Computed values

Q: What does LAK give for Ba2SrPbO (P4/mmm) (+3.6% biaxial strain in the (001) plane)?
A: The mean atomic volume is 34.8 Å^3/atom.

Q: What does PBEsol give for Si5C4Ge (P3m1) (at 8 GPa)?
A: The mean atomic volume is 11.4 Å^3/atom.